Calculated properties

free-standing ZrO<sub>2</sub> slab (parent phase: polar orthorhombic Pca21, orientation: (101), cation layers: 8), polar axis along c, 4 H<sub>2</sub>O adsorbed on each surface per 37 Å² cell by one-shot HSE06 on r2SCAN+rVV10 orbitals and geometries (remark: not checked against measurements; it may have no barrier to the lower form; some molecules are loosely bound and turn easily; sensitive to the arrangement of H; only metastable) -> ionisation energy change ΔIE from the bare film (bulk band-edge reference, two-face average) -0.71 eV